Calculated properties

Task: estimate the hybrid DFT (HSE06) result for a thallium substitutional on aluminum in cubic UNi4Al (F-43m) (1 in 4).
Answer: D(E) averaged from about 0.4 eV below to about 0.4 eV above EF 0.706 states/eV per atom